Calculations on MgSc3C (Cmmm) with MACE-MPA-0 (machine-learned potential) yield an isotropic shear modulus μ (Hill approximation) of 43.31 GPa, a polycrystalline Young's modulus (Hill) of 108.4 GPa, a Poisson's ratio (Voigt–Reuss–Hill average) of 0.252, a polycrystalline longitudinal sound velocity of 6.703 km/s, a vt (polycrystal) of 3.860 km/s and a θD^el of 473.6 K.

With PET-OMat-S (machine-learned potential), we obtain for 1:2 ordered perovskite Ba3CoNb2O9 an isotropic shear modulus μ (Hill approximation) of 62.02 GPa, a polycrystalline Young's modulus (Hill) of 160.2 GPa, a c11 of 224.7 GPa, a c12 of 84.91 GPa, a c13 of 72.15 GPa and a c33 of 242.1 GPa.

With Stillinger-Weber (force field), we obtain for ordered Cd0.6Hg0.4Se (Imm2) an isotropic shear modulus μ (Hill approximation) of 25.68 GPa, a polycrystalline Young's modulus (Hill) of 66.29 GPa, a Poisson's ratio (Voigt–Reuss–Hill average) of 0.291, a polycrystalline longitudinal sound velocity of 3.589 km/s, a vt (polycrystal) of 1.950 km/s and a θD^el of 213.7 K.

With SevenNet-l3i5 (machine-learned potential), we obtain for AuCuFe2O4 (P-6m2) an isotropic shear modulus μ (Hill approximation) of 38.88 GPa, a polycrystalline Young's modulus (Hill) of 106.7 GPa, a c11 of 172.6 GPa, a c12 of 94.88 GPa, a c13 of 100.5 GPa and a c33 of 382.1 GPa.

Calculations on Ag2CoAl3 (P4/mmm) with MACE-MPA-0 (machine-learned potential) yield an isotropic shear modulus μ (Hill approximation) of 36.79 GPa, a polycrystalline Young's modulus (Hill) of 99.07 GPa, a c11 of 168.5 GPa, a c12 of 77.01 GPa, a c13 of 90.66 GPa and a c33 of 122.6 GPa.

Calculations on Cs3MnCl5 (I4/mcm) with HSE06 yield an isotropic shear modulus μ (Hill approximation) of 6.15 GPa, a polycrystalline Young's modulus (Hill) of 15.60 GPa, a c11 of 16.09 GPa, a c12 of 7.00 GPa, a c13 of 9.20 GPa and a c33 of 18.65 GPa.

Calculations on BaAgBi (P6_3/mmc) with MACE-MPA-0 (machine-learned potential) yield an isotropic shear modulus μ (Hill approximation) of 19.58 GPa, a polycrystalline Young's modulus (Hill) of 48.03 GPa, a c11 of 68.80 GPa, a c12 of 23.88 GPa, a c13 of 15.40 GPa and a c33 of 34.65 GPa.

With GFN1-xTB (tight binding), we obtain for ordered Si0.5Ge0.5 (Pmma) an isotropic shear modulus μ (Hill approximation) of 38.82 GPa, a polycrystalline Young's modulus (Hill) of 99.75 GPa, a Poisson's ratio (Voigt–Reuss–Hill average) of 0.285, a calculated Vickers hardness (empirical relation) of 5.862 GPa, a polycrystalline longitudinal sound velocity of 5.970 km/s and a vt (polycrystal) of 3.275 km/s.

With MACE-MPA-0 (machine-learned potential), we obtain for CuAsTe3 (Cmc2_1) (remark: doubtful: the cell is unstable against strain in DFT) an isotropic shear modulus μ (Hill approximation) of 11.18 GPa, a polycrystalline Young's modulus (Hill) of 30.95 GPa, a Poisson's ratio (Voigt–Reuss–Hill average) of 0.384, a polycrystalline longitudinal sound velocity of 3.151 km/s, a vt (polycrystal) of 1.366 km/s and a θD^el of 149.7 K.

Calculations on Ta3Nb (Cmcm) with PET-MAD-S 1.6 (machine-learned potential) yield an isotropic shear modulus μ (Hill approximation) of 29.16 GPa, a polycrystalline Young's modulus (Hill) of 81.27 GPa, a Poisson's ratio (Voigt–Reuss–Hill average) of 0.394, a polycrystalline longitudinal sound velocity of 3.385 km/s, a vt (polycrystal) of 1.418 km/s and a θD^el of 181.5 K. When Nb0.25Ta0.75 (alloy, Im-3m) is measured, the Debye temperature is 260 K.

With MACE-MPA-0 (machine-learned potential), we obtain for Mg2LuBiO6 (R3) an isotropic shear modulus μ (Hill approximation) of 69.70 GPa, a polycrystalline Young's modulus (Hill) of 178.0 GPa, a c11 of 238.1 GPa, a c12 of 101.2 GPa, a c13 of 80.78 GPa and a c33 of 203.7 GPa.

Calculations on TiCr2RuC2 (P6_3/mmc) with PET-OMat-S (machine-learned potential) yield an isotropic shear modulus μ (Hill approximation) of 112.4 GPa, a polycrystalline Young's modulus (Hill) of 294.8 GPa, a c11 of 455.5 GPa, a c12 of 161.6 GPa, a c13 of 163.6 GPa and a c33 of 456.3 GPa.

Calculations on In5AlP4Sb2 (P3m1) (lattice parameters set to In5AlAs4Sb2 values) with r2SCAN yield an isotropic shear modulus μ (Hill approximation) of 27.86 GPa, a polycrystalline Young's modulus (Hill) of 68.73 GPa, a c11 of 81.73 GPa, a c12 of 24.88 GPa, a c13 of 19.12 GPa and a c33 of 97.59 GPa.

With PET-MAD-S 1.6 (machine-learned potential), we obtain for BaSr2PdO5 (Immm) an isotropic shear modulus μ (Hill approximation) of 51.64 GPa, a polycrystalline Young's modulus (Hill) of 133.1 GPa, a Poisson's ratio (Voigt–Reuss–Hill average) of 0.289, a polycrystalline longitudinal sound velocity of 5.381 km/s, a vt (polycrystal) of 2.932 km/s and a θD^el of 392.0 K.

With r²SCAN+D3(BJ), we obtain for C6H14N2Te10 (P-1) an isotropic shear modulus μ (Hill approximation) of 7.34 GPa, a polycrystalline Young's modulus (Hill) of 18.46 GPa and a Poisson's ratio (Voigt–Reuss–Hill average) of 0.257.

With PBEsol, we obtain for Ca2ZnSeO6 (R3) (lattice parameters set to Ca2ZnWO6 values) an isotropic shear modulus μ (Hill approximation) of 27.72 GPa, a polycrystalline Young's modulus (Hill) of 70.88 GPa, a c11 of 170.2 GPa, a c12 of 77.34 GPa and a c13 of 12.46 GPa.

With SevenNet-0 (machine-learned potential), we obtain for Zr6AuBi2 (P-62m) an isotropic shear modulus μ (Hill approximation) of 13.09 GPa, a polycrystalline Young's modulus (Hill) of 37.54 GPa, a c11 of 112.7 GPa, a c12 of 95.19 GPa, a c13 of 83.54 GPa and a c33 of 107.3 GPa.

Calculations on YWP3 (Cmcm) with SevenNet-l3i5 (machine-learned potential) (remark: doubtful: it relaxed to a cell whose proportions differ from the given one's by over 8%) yield an isotropic shear modulus μ (Hill approximation) of 19.55 GPa, a polycrystalline Young's modulus (Hill) of 54.18 GPa, a Poisson's ratio (Voigt–Reuss–Hill average) of 0.386, a polycrystalline longitudinal sound velocity of 4.808 km/s, a vt (polycrystal) of 2.071 km/s and a θD^el of 233.2 K.

With SevenNet-l3i5 (machine-learned potential), we obtain for VTaMoMn (P4_2/mmc) an isotropic shear modulus μ (Hill approximation) of 45.91 GPa, a polycrystalline Young's modulus (Hill) of 128.7 GPa, a c11 of 273.2 GPa, a c12 of 185.8 GPa, a c13 of 189.4 GPa and a c33 of 286.9 GPa.

With PBEsol, we obtain for cubic perovskite CsCdCl3 an isotropic shear modulus μ (Hill approximation) of 16.52 GPa, a polycrystalline Young's modulus (Hill) of 43.04 GPa, a c11 of 65.39 GPa, a c12 of 21.83 GPa and a c44 of 13.71 GPa.

Calculations on AgVF6 (R-3) with r2SCAN yield an isotropic shear modulus μ (Hill approximation) of 8.78 GPa, a polycrystalline Young's modulus (Hill) of 22.98 GPa, a c11 of 32.90 GPa, a c12 of 9.36 GPa and a c13 of 16.40 GPa.

With MACE-MPA-0 (machine-learned potential), we obtain for MnFeCo3Pt3 (P4mm) an isotropic shear modulus μ (Hill approximation) of 88.28 GPa, a polycrystalline Young's modulus (Hill) of 231.5 GPa, a c11 of 282.4 GPa, a c12 of 166.3 GPa, a c13 of 168.1 GPa and a c33 of 267.6 GPa.

Calculations on Mg3Cu2In2 (R-3m) with MACE-MPA-0 (machine-learned potential) yield an isotropic shear modulus μ (Hill approximation) of 15.77 GPa, a polycrystalline Young's modulus (Hill) of 42.85 GPa, a c11 of 83.45 GPa, a c12 of 59.32 GPa, a c13 of 30.85 GPa and a c33 of 62.94 GPa.

Calculations on Nb8Cu (I4/mmm) with GFN1-xTB (tight binding) yield an isotropic shear modulus μ (Hill approximation) of 25.84 GPa, a polycrystalline Young's modulus (Hill) of 70.84 GPa, a c11 of 104.9 GPa, a c12 of 87.76 GPa, a c13 of 78.47 GPa and a c33 of 122.9 GPa.

With PET-OMat-S (machine-learned potential), we obtain for Hf2TiNb3C2 (P3m1) an isotropic shear modulus μ (Hill approximation) of 15.90 GPa, a polycrystalline Young's modulus (Hill) of 46.03 GPa, a c11 of 187.3 GPa, a c12 of 175.2 GPa, a c13 of 84.34 GPa and a c33 of 249.2 GPa.

Calculations on MgBeZn2Se4 (I-42m) with MACE-MPA-0 (machine-learned potential) yield an isotropic shear modulus μ (Hill approximation) of 27.08 GPa, a polycrystalline Young's modulus (Hill) of 70.35 GPa, a c11 of 85.49 GPa, a c12 of 46.69 GPa, a c13 of 46.85 GPa and a c33 of 74.17 GPa.

Calculations on CaHfN2 (Pmmn) with PBEsol (remark: doubtful: two programs disagree under PBEsol) yield an isotropic shear modulus μ (Hill approximation) of 29.53 GPa, a polycrystalline Young's modulus (Hill) of 82.26 GPa, a Poisson's ratio (Voigt–Reuss–Hill average) of 0.393, a polycrystalline longitudinal sound velocity of 5.025 km/s, a vt (polycrystal) of 2.110 km/s and a θD^el of 285.3 K.

Calculations on Mg2Ga2Te2Se3 (P-3m1) with optPBE-vdW yield an isotropic shear modulus μ (Hill approximation) of 14.27 GPa, a polycrystalline Young's modulus (Hill) of 36.78 GPa, a c11 of 66.37 GPa, a c12 of 32.90 GPa, a c13 of 10.73 GPa and a c33 of 38.54 GPa.

Calculations on Nb2TiMo (P4/mmm) with PET-OMat-S (machine-learned potential) yield an isotropic shear modulus μ (Hill approximation) of 26.60 GPa, a polycrystalline Young's modulus (Hill) of 75.58 GPa, a c11 of 250.8 GPa, a c12 of 126.9 GPa, a c13 of 118.1 GPa and a c33 of 209.4 GPa.

Calculations on TiPdPb (F-43m) with EAM (force field) yield an isotropic shear modulus μ (Hill approximation) of 9.62 GPa, a polycrystalline Young's modulus (Hill) of 27.89 GPa, a c11 of 114.2 GPa, a c12 of 80.60 GPa, a c44 of 6.51 GPa and a Poisson's ratio (Voigt–Reuss–Hill average) of 0.449.

Calculations on Ti2Nb2CrN5 (R-3m) (ordered R-3m structure with 43% unlike-atom pairs) with MACE-MPA-0 (machine-learned potential) yield an isotropic shear modulus μ (Hill approximation) of 122.2 GPa, a polycrystalline Young's modulus (Hill) of 318.9 GPa, a c11 of 434.1 GPa, a c12 of 178.5 GPa, a c13 of 217.1 GPa and a c33 of 366.4 GPa.

Calculations on CsNaTlBi (R3m) with MACE-MPA-0 (machine-learned potential) yield an isotropic shear modulus μ (Hill approximation) of 4.95 GPa, a polycrystalline Young's modulus (Hill) of 12.85 GPa, a c11 of 23.04 GPa, a c12 of 10.39 GPa, a c13 of 4.86 GPa and a c33 of 13.80 GPa.